Calculated properties

compound  space group  case  functional  remark  result
Rb$_5$NaH$_6$  P$\bar{6}$2m  -  PBEsol  -  heat of formation -0.15 eV per atom
LuTl$_2$InCl$_6$  R3  fixed ScTl$_2$InCl$_6$ cell  PBEsol  without LO-TO splitting  highest optical phonon frequency at Γ 273 cm^-1